Calculated properties

additional cobalt atom in the amorphous GeSe₂ matrix, mean over cells' lowest sites; PBEsol on r2SCAN geometries (remark: not checked against measurements; a learned potential made the glass; the guest binds to a flaw of the glass in some cells; this method may prefer other sites; inside a band); E(+/0) - E_VBM: -0.10 eV
α-Si₃N₄, Gd_{Si}, on the 6c site with 4 N neighbours at a mean 1.74 Å; HSE06 hybrid DFT (remark: the host's gap may be too narrow; not checked against measurements; 4f levels left out); E(+/−) - E_VBM: 1.84 eV; E_CBM - E(+/−): 4.29 eV
MgO, Li_{Mg}–V_{O} center, in its lowest form at each charge; DD-r2SCAN (remark: not checked against measurements); E(0/−) - E_VBM: 5.74 eV; pressure coefficient of ε(0/-1) − EV: 9 meV/GPa; d[EC − ε(0/-1)]/dP: 55 meV/GPa
zinc-blende Si₀.₅Ge₀.₅, interstitial vanadium, an ordered alloy, net spin 3 μB at charge +2 and 4 μB at charge +1; r2SCAN meta-GGA (remark: this method missed its lab check); E(2+/+) - E_VBM: 0.25 eV; E_CBM - E(2+/+): 0.53 eV
YAG (Y3Al5O12) [Ia-3d], interstitial W; HSE06 hybrid DFT (remark: a lower state may be missing; spin-orbit coupling matters here, and is left out; less sure for a partly filled d or f shell; the host's gap may be too narrow; this method missed its lab check); E(5+/4+) - E_VBM: 2.00 eV; E_CBM - E(5+/4+): 4.29 eV; E(4+/3+) - E_VBM: 3.28 eV; E_CBM - E(4+/3+): 3.01 eV; E(3+/2+) - E_VBM: 4.35 eV; E_CBM - E(3+/2+): 1.94 eV
free-standing GaS monolayer with an Al adatom; r2SCAN+rVV10 (remark: such values missed their lab check); E(2+/+) - E_VBM: -0.61 eV; E_CBM - E(2+/+): 3.41 eV; vacuum-referenced (+2/+1) charge transition level: -7.10 eV; E(+/0) - E_VBM: 2.12 eV; E_CBM - E(+/0): 0.68 eV; vacuum-referenced (+1/0) charge transition level: -4.37 eV
extra magnesium atom in porous organosilicate glass (SiCOH) with a 2:3 methyl-to-Si ratio, mean over cells' lowest sites; DD-PBE0 on r2SCAN geometries (remark: not checked against measurements; the glass is a bond-switching model); E(2+/0) - E_VBM: 6.11 eV
4H-SiC [P6₃mc], Be_{C}, on the quasi-cubic site of C, net spin 2 μB at charge +2 and 3 μB at charge +1, in a metastable form at charge +2; HISS (remark: it has rearranged away from the named sites; one charge is never the lowest (negative U); this method missed its lab check); E(2+/+) - E_VBM: 1.01 eV; E_CBM - E(2+/+): 2.67 eV
InGaZnO₄ [P2/m], Se_{O}, with its cations ordered, on the O site with 1 Ga + 3 In neighbours at a mean 2.15 Å, net spin 0 μB at charge +6 and 1 μB at charge +5, in a metastable form at charge +6; HISS (remark: it has rearranged away from the named sites; the same atoms are lower as another defect; one charge is never the lowest (negative U); an unsure charge correction; this method missed its lab check); E(6+/5+) - E_VBM: 1.59 eV; E_CBM - E(6+/5+): 2.46 eV
Ge on In's site beside a vacancy of Se in free-standing monolayer InSe; r2SCAN+rVV10 (remark: such values missed their lab check); E(0/−) - E_VBM: 1.42 eV; E_CBM - E(0/−): 0.65 eV; vacuum-referenced (0/-1) charge transition level: -4.85 eV
ordered Mg₀.₁₂₅Zn₀.₈₇₅Se [F-43m], Ti_{Mg}, an ordered alloy; G0W0 from r2SCAN + r2SCAN relaxation energies (remark: less sure for a partly filled d or f shell; the host's gap may be too narrow; not converged with the cell's size; not checked against measurements); E(2+/+) - E_VBM: 1.06 eV
ceria (CeO₂), Na_{Ce}; HSE06 hybrid DFT (remark: r2SCAN misplaces the host's 4f levels; the host's gap may be too narrow); E(+/0) - E_VBM: 0.69 eV; E_CBM - E(+/0): 2.94 eV; E(0/3−) - E_VBM: 1.58 eV; E_CBM - E(0/3−): 2.05 eV
ordered Hf₀.₅Zr₀.₅O₂ [P-1], Znᵢ, an ordered alloy; DD-RSH-CAM (remark: a lower state may be missing; this method missed its lab check); E(2+/0) - E_VBM: 5.08 eV; E_CBM - E(2+/0): 1.43 eV
wurtzite CdS [P6₃mc], Hᵢ; HSE06 hybrid DFT (remark: a charge may not be stable); E(+/−) - E_VBM: 2.16 eV; E_CBM - E(+/−): 0.07 eV
monoclinic ZrO2 [P21/c], N on O's site, on the 4e site with 3 Zr + 1 O neighbours at a mean 2.21 Å; r2SCAN with HSE06 band edges (remark: a charge may not be stable; the host's gap may be too narrow; this method missed its lab check); E(3+/2+) - E_VBM: 1.41 eV; E_CBM - E(3+/2+): 3.79 eV
rutile MgF₂, Siᵢ; HSE06 hybrid DFT (remark: a lower state may be missing; the host's gap may be too narrow; the guest may have taken a host atom's site; this method missed its lab check); E(0/−) - E_VBM: 8.02 eV; E_CBM - E(0/−): 1.45 eV; E(−/2−) - E_VBM: 8.86 eV; E_CBM - E(−/2−): 0.60 eV
h-BN [P63/mmc], P on N's site; DD-RSH-CAM; E(+/0) - E_VBM: 1.12 eV; E_CBM - E(+/0): 5.61 eV; E(0/−) - E_VBM: 5.76 eV; E_CBM - E(0/−): 0.97 eV; E(−/2−) - E_VBM: 6.36 eV; E_CBM - E(−/2−): 0.37 eV
α-Al₂O₃ [R-3c], Pdᵢ; HSE06 hybrid DFT (remark: a lower state may be missing; the guest may have taken a host atom's site; less sure for a partly filled d or f shell; the host's gap may be too narrow; this method missed its lab check); E(4+/3+) - E_VBM: 1.53 eV; E_CBM - E(4+/3+): 6.58 eV; E(3+/2+) - E_VBM: 2.48 eV; E_CBM - E(3+/2+): 5.63 eV
Si, Ga_{Si}–Cᵢ center, net spin 1 μB at charge 0 and 0 μB at charge -1, in a metastable form at charge 0; r2SCAN meta-GGA (remark: this method missed its lab check); E(0/−) - E_VBM: 0.45 eV; E_CBM - E(0/−): 0.32 eV
ferroelectric orthorhombic HfO₂, S_{O}, on the 4a site with 3 Hf + 1 O neighbours at a mean 2.21 Å; G0W0 from r2SCAN + r2SCAN relaxation energies (remark: an unsure finite-size correction; the host's gap may be too narrow; not converged with the cell's size; not checked against measurements); E(4+/2+) - E_VBM: 1.15 eV
Hf-site Cr in free-standing 1T-HfS₂ single layer; rev-vdW-DF2 (remark: a shallow level, mostly set by the cell's size; depends on the cell's size; one charge is never the lowest in HSE06 (negative U); such values missed their lab check); E(0/−) - E_VBM: 0.22 eV; E_CBM - E(0/−): 1.01 eV; vacuum-referenced (0/-1) charge transition level: -6.30 eV
Ti-adatom defect on free-standing monolayer PdS₂ in the pentagonal phase; dielectric-dependent range-separated hybrid r2SCAN (remark: an unsure charge correction; such values missed their lab check); E(−/2−) - E_VBM: 2.94 eV; E_CBM - E(−/2−): -0.18 eV; vacuum-referenced (-1/-2) charge transition level: -3.59 eV
2H-WS₂ [P6₃/mmc], K_{W}; r2SCAN+rVV10 with HSE06 band edges (remark: not converged with the cell's size); E(0/−) - E_VBM: 0.37 eV; E_CBM - E(0/−): 1.21 eV
Sn adatom on free-standing monolayer 2H-MoS₂; r2SCAN+rVV10 (remark: such values missed their lab check); E(2+/+) - E_VBM: -0.06 eV; E_CBM - E(2+/+): 1.83 eV; vacuum-referenced (+2/+1) charge transition level: -6.22 eV; E(+/0) - E_VBM: 1.00 eV; E_CBM - E(+/0): 0.76 eV; vacuum-referenced (+1/0) charge transition level: -5.16 eV
alpha-quartz SiO₂, Re_{Si}, in its lowest form at each charge; HSE06 hybrid DFT (remark: not checked against measurements); E(+/0) - E_VBM: 3.81 eV; pressure coefficient of ε(+1/0) − EV: 44 meV/GPa; d[EC − ε(+1/0)]/dP: 61 meV/GPa
GaN, As_{Ga}, net spin 1 μB at charge +1 and 0 μB at charge 0; r2SCAN meta-GGA (remark: one charge is never the lowest (negative U); this method missed its lab check); E(+/0) - E_VBM: 1.93 eV; E_CBM - E(+/0): 0.44 eV [expt.: GaN (P63mc): defect level above the valence band 0.6 eV (for As, donor-like state, approximate value)]
tetragonal BaTiO3 [P4mm], Ru on Ba's site; DD-RSH-CAM (remark: the perfect host is probably unstable at 0 K; less sure for a partly filled d or f shell; a charge may not be stable; an unsure finite-size correction; the carriers may be the host's own); E(6+/5+) - E_VBM: 0.29 eV; E_CBM - E(6+/5+): 4.07 eV
Ru substitutional at the W site of freestanding single-layer 2H-WSe₂; rev-vdW-DF2 (remark: such values missed their lab check); E(0/−) - E_VBM: 1.57 eV; E_CBM - E(0/−): 0.03 eV; vacuum-referenced (0/-1) charge transition level: -3.74 eV
CuAu-ordered Ga₀.₅Al₀.₅As, Sn_{Al}, an ordered alloy; DD-RSH-CAM + a hydrogenic model with r2SCAN's band mass (remark: not converged with the cell's size; this method missed its lab check); E(+/0) - E_VBM: 2.02 eV; E_CBM - E(+/0): 0.02 eV
rutile (TiO₂), Pdᵢ; DD-RSH-CAM (remark: a lower state may be missing; less sure for a partly filled d or f shell; this method missed its lab check); E(4+/3+) - E_VBM: 2.08 eV; E_CBM - E(4+/3+): 2.00 eV; E(3+/2+) - E_VBM: 2.36 eV; E_CBM - E(3+/2+): 1.71 eV; E(2+/+) - E_VBM: 3.08 eV; E_CBM - E(2+/+): 0.99 eV
bromine atom replacing tellurium in a free-standing GaTe monolayer; r2SCAN+rVV10+SOC (remark: such values missed their lab check); E(+/0) - E_VBM: 1.13 eV; E_CBM - E(+/0): 0.58 eV; vacuum-referenced (+1/0) charge transition level: -4.27 eV; E(0/−) - E_VBM: 1.45 eV; E_CBM - E(0/−): 0.26 eV; vacuum-referenced (0/-1) charge transition level: -3.96 eV
Al₇BN₈ [Cm], Zr_{B}, an ordered alloy; G0W0 from r2SCAN + r2SCAN relaxation energies (remark: less sure for a partly filled d or f shell; the host's gap may be too narrow; not converged with the cell's size; not checked against measurements); E(+/0) - E_VBM: 4.54 eV